Computed values

compound	symmetry	theory	remark	minimum optical phonon frequency ω_min at the Γ point (imaginary modes negative) [cm^-1]
Bi₂SnCaO₈	Cmmm	SevenNet-l3i5+D3(BJ) (machine-learned potential)	-	53.75
Ti₂Al₂O₇	C2/m	MACE-MPA-0 (machine-learned potential)	-	-191.6
SnCd₂Pb₂Se₅	C2/m	MACE-MPA-0 (machine-learned potential)	-	22.61
Al₅FeCu₄	P4/mmm	MACE-MPA-0 (machine-learned potential)	-	66.83
Co₂IrRu₃Ta₂	Pmm2	SevenNet-0 (machine-learned potential)	-	72.87
Al₆FeGe₂	P6̄2m	MACE-MPA-0 (machine-learned potential)	-	106.9
MgLaAu2Zn2	C2/m	GGA-PBEsol	doubtful: it relaxed to a cell whose proportions differ from the given one's by over 8%	58.28
ScCd₂CuTe₄	I4̄2m	PET-MAD-S 1.6 (machine-learned potential)	-	39.66